YbCrMnP2 [I-4m2] was studied in r²SCAN, where its intraband plasma frequency equals 2.04 eV, its Fermi-surface rms average of vF equals 1.93 ×10⁵ m/s, its interconnect figure of merit ρλ equals 25.8 ×10⁻¹⁶ Ω m², its minimum plasma frequency equals 2.01 eV, its Drude plasma energy (maximum over directions) equals 2.11 eV and its ρλ product along the best axis equals 25.1 ×10⁻¹⁶ Ω m².
Fe3 Pt4 W2 [C2/m] was studied in r²SCAN, where its intraband plasma frequency equals 3.17 eV, its Fermi-surface rms average of vF equals 3.87 ×10⁵ m/s, its interconnect figure of merit ρλ equals 20.5 ×10⁻¹⁶ Ω m², its minimum plasma frequency equals 2.91 eV, its Drude plasma energy (maximum over directions) equals 3.59 eV and its ρλ product along the best axis equals 16.7 ×10⁻¹⁶ Ω m².
Within r²SCAN, Ru5 Si2 Ta1 Y2 [P4/mbm] is found to have an intraband plasma frequency of 2.51 eV, a Fermi-surface rms average of vF of 3.54 ×10⁵ m/s, an interconnect figure of merit ρλ of 30.2 ×10⁻¹⁶ Ω m², a minimum plasma frequency of 2.30 eV, a Drude plasma energy (maximum over directions) of 2.89 eV and a ρλ product along the best axis of 21.3 ×10⁻¹⁶ Ω m².
Ag2 Au2 Cu7 [P-1] was studied in r²SCAN, where its intraband plasma frequency equals 6.71 eV, its Fermi-surface rms average of vF equals 9.21 ×10⁵ m/s, its interconnect figure of merit ρλ equals 10.4 ×10⁻¹⁶ Ω m², its minimum plasma frequency equals 6.26 eV, its Drude plasma energy (maximum over directions) equals 7.14 eV and its ρλ product along the best axis equals 9.39 ×10⁻¹⁶ Ω m².
Ag1 Au4 Pd1 [P-1] was studied in r²SCAN, where its intraband plasma frequency equals 6.76 eV, its Fermi-surface rms average of vF equals 10.1 ×10⁵ m/s, its interconnect figure of merit ρλ equals 11.2 ×10⁻¹⁶ Ω m², its minimum plasma frequency equals 6.66 eV, its Drude plasma energy (maximum over directions) equals 6.83 eV and its ρλ product along the best axis equals 10.9 ×10⁻¹⁶ Ω m².
Ce1 Pb2 Rb3 S6 [C2/m] was studied in r2SCAN+rVV10, where its intraband plasma frequency equals 1.51 eV, its Fermi-surface rms average of vF equals 2.06 ×10⁵ m/s, its interconnect figure of merit ρλ equals 46.8 ×10⁻¹⁶ Ω m², its minimum plasma frequency equals 0.29 eV, its Drude plasma energy (maximum over directions) equals 1.85 eV and its ρλ product along the best axis equals 31.1 ×10⁻¹⁶ Ω m².
Ta3WMo8 [Immm] was studied in r²SCAN, where its intraband plasma frequency equals 6.21 eV, its Fermi-surface rms average of vF equals 7.34 ×10⁵ m/s, its interconnect figure of merit ρλ equals 10.3 ×10⁻¹⁶ Ω m², its minimum plasma frequency equals 6.00 eV, its Drude plasma energy (maximum over directions) equals 6.44 eV and its ρλ product along the best axis equals 10.2 ×10⁻¹⁶ Ω m².
Within r²SCAN, Cu1 Pd3 Sc2 [P-3m1] is found to have an intraband plasma frequency of 4.61 eV, a Fermi-surface rms average of vF of 4.63 ×10⁵ m/s, an interconnect figure of merit ρλ of 12.2 ×10⁻¹⁶ Ω m², a minimum plasma frequency of 4.61 eV, a Drude plasma energy (maximum over directions) of 4.63 eV and a ρλ product along the best axis of 12.0 ×10⁻¹⁶ Ω m².
Within r²SCAN, Sc3Ag2Zn [P4/mmm] is found to have an intraband plasma frequency of 4.49 eV, a Fermi-surface rms average of vF of 4.62 ×10⁵ m/s, an interconnect figure of merit ρλ of 11.6 ×10⁻¹⁶ Ω m², a minimum plasma frequency of 4.45 eV, a Drude plasma energy (maximum over directions) of 4.51 eV and a ρλ product along the best axis of 11.4 ×10⁻¹⁶ Ω m².
Ba5 Ca1 Ga4 [C2/m] was studied in r²SCAN, where its intraband plasma frequency equals 0.56 eV, its Fermi-surface rms average of vF equals 1.55 ×10⁵ m/s, its interconnect figure of merit ρλ equals 256 ×10⁻¹⁶ Ω m², its minimum plasma frequency equals 0.42 eV, its Drude plasma energy (maximum over directions) equals 0.67 eV and its ρλ product along the best axis equals 191 ×10⁻¹⁶ Ω m².
RuOI2 [Immm] was studied in r2SCAN+rVV10, where its intraband plasma frequency equals 0.79 eV, its Fermi-surface rms average of vF equals 2.38 ×10⁵ m/s, its interconnect figure of merit ρλ equals 201 ×10⁻¹⁶ Ω m², its minimum plasma frequency equals 0.74 eV, its Drude plasma energy (maximum over directions) equals 0.81 eV and its ρλ product along the best axis equals 191 ×10⁻¹⁶ Ω m².
Au1 Nb5 Pd4 [P4/mmm] was studied in r²SCAN, where its intraband plasma frequency equals 5.82 eV, its Fermi-surface rms average of vF equals 5.59 ×10⁵ m/s, its interconnect figure of merit ρλ equals 8.81 ×10⁻¹⁶ Ω m², its minimum plasma frequency equals 4.95 eV, its Drude plasma energy (maximum over directions) equals 6.21 eV and its ρλ product along the best axis equals 7.64 ×10⁻¹⁶ Ω m².